First-principles data

ZnAlPS in R3m / DFT-HSE06 / κ_ph(300 K) along a from HSE06 Boltzmann transport calculations 23.29 W m-1 K-1 / BTE-calculated LTC along the b axis at 300 K using HSE06 23.29 W m-1 K-1 / BTE-predicted c-direction phonon thermal conductivity κ_ph at 300 K in HSE06 19.73 W m-1 K-1 / phonon mean free path at which the normalized cumulative κ_L reaches 0.5 (BTE with HSE06, T = 300 K) 167.9 nm / directionally averaged lattice thermal conductivity κ_L of the isotopically pure crystal at 300 K from the HSE06 phonon BTE 22.95 W m-1 K-1 / relative weight of the four-phonon channel in the scattering of phonons that carry heat, from HSE06-based Boltzmann transport at 300 K 8.3 %
RaZnOS in Cmcm / DFT-HSE06 / κ_ph(300 K) along a from HSE06 Boltzmann transport calculations 2.81 W m-1 K-1 / BTE-calculated LTC along the b axis at 300 K using HSE06 2.12 W m-1 K-1 / BTE-predicted c-direction phonon thermal conductivity κ_ph at 300 K in HSE06 3.64 W m-1 K-1 / phonon mean free path at which the normalized cumulative κ_L reaches 0.5 (BTE with HSE06, T = 300 K) 34.3 nm / directionally averaged lattice thermal conductivity κ_L of the isotopically pure crystal at 300 K from the HSE06 phonon BTE 2.87 W m-1 K-1 / relative weight of the four-phonon channel in the scattering of phonons that carry heat, from HSE06-based Boltzmann transport at 300 K 10.1 %
CaZnOS (calcium zinc oxysulfide) in P6₃mc / DFT-HSE06 / κ_ph(300 K) along a from HSE06 Boltzmann transport calculations 7.20 W m-1 K-1 / BTE-calculated LTC along the b axis at 300 K using HSE06 7.20 W m-1 K-1 / BTE-predicted c-direction phonon thermal conductivity κ_ph at 300 K in HSE06 5.49 W m-1 K-1 / phonon mean free path at which the normalized cumulative κ_L reaches 0.5 (BTE with HSE06, T = 300 K) 21.4 nm / directionally averaged lattice thermal conductivity κ_L of the isotopically pure crystal at 300 K from the HSE06 phonon BTE 6.76 W m-1 K-1 / relative weight of the four-phonon channel in the scattering of phonons that carry heat, from HSE06-based Boltzmann transport at 300 K 8.7 %
A-type lanthanum(III) oxide / DFT-HSE06 / κ_ph(300 K) along a from HSE06 Boltzmann transport calculations 3.44 W m-1 K-1 / BTE-calculated LTC along the b axis at 300 K using HSE06 3.44 W m-1 K-1 / BTE-predicted c-direction phonon thermal conductivity κ_ph at 300 K in HSE06 3.26 W m-1 K-1 / phonon mean free path at which the normalized cumulative κ_L reaches 0.5 (BTE with HSE06, T = 300 K) 9.3 nm / directionally averaged lattice thermal conductivity κ_L of the isotopically pure crystal at 300 K from the HSE06 phonon BTE 3.38 W m-1 K-1 / relative weight of the four-phonon channel in the scattering of phonons that carry heat, from HSE06-based Boltzmann transport at 300 K 20.3 %
AgZn₂GaS₄ in I4̄2m / DFT-HSE06 / κ_ph(300 K) along a from HSE06 Boltzmann transport calculations 5.84 W m-1 K-1 / BTE-calculated LTC along the b axis at 300 K using HSE06 5.84 W m-1 K-1 / BTE-predicted c-direction phonon thermal conductivity κ_ph at 300 K in HSE06 5.29 W m-1 K-1 / phonon mean free path at which the normalized cumulative κ_L reaches 0.5 (BTE with HSE06, T = 300 K) 139.5 nm / directionally averaged lattice thermal conductivity κ_L of the isotopically pure crystal at 300 K from the HSE06 phonon BTE 5.73 W m-1 K-1 / relative weight of the four-phonon channel in the scattering of phonons that carry heat, from HSE06-based Boltzmann transport at 300 K 23.2 %
LiSm2OsO6 in P21/c / DFT-HSE06 (remark: without scattering by spins) / κ_ph(300 K) along a from HSE06 Boltzmann transport calculations 3.08 W m-1 K-1 / BTE-calculated LTC along the b axis at 300 K using HSE06 3.03 W m-1 K-1 / BTE-predicted c-direction phonon thermal conductivity κ_ph at 300 K in HSE06 3.18 W m-1 K-1 / directionally averaged lattice thermal conductivity κ_L of the isotopically pure crystal at 300 K from the HSE06 phonon BTE 3.17 W m-1 K-1 / lattice thermal conductivity (LTC) along the highest-LTC direction, HSE06-BTE, 300 K 3.35 W m-1 K-1
Lu₂HgO₄ in C2/m / DFT-HSE06 / κ_ph(300 K) along a from HSE06 Boltzmann transport calculations 3.90 W m-1 K-1 / BTE-calculated LTC along the b axis at 300 K using HSE06 3.25 W m-1 K-1 / BTE-predicted c-direction phonon thermal conductivity κ_ph at 300 K in HSE06 3.46 W m-1 K-1 / phonon mean free path at which the normalized cumulative κ_L reaches 0.5 (BTE with HSE06, T = 300 K) 26.9 nm / directionally averaged lattice thermal conductivity κ_L of the isotopically pure crystal at 300 K from the HSE06 phonon BTE 3.35 W m-1 K-1 / relative weight of the four-phonon channel in the scattering of phonons that carry heat, from HSE06-based Boltzmann transport at 300 K 17.9 %
YAlN2 in Pmc21 / DFT-HSE06 / κ_ph(300 K) along a from HSE06 Boltzmann transport calculations 31.34 W m-1 K-1 / BTE-calculated LTC along the b axis at 300 K using HSE06 12.24 W m-1 K-1 / BTE-predicted c-direction phonon thermal conductivity κ_ph at 300 K in HSE06 22.60 W m-1 K-1 / phonon mean free path at which the normalized cumulative κ_L reaches 0.5 (BTE with HSE06, T = 300 K) 74.0 nm / directionally averaged lattice thermal conductivity κ_L of the isotopically pure crystal at 300 K from the HSE06 phonon BTE 22.07 W m-1 K-1 / relative weight of the four-phonon channel in the scattering of phonons that carry heat, from HSE06-based Boltzmann transport at 300 K 4.0 %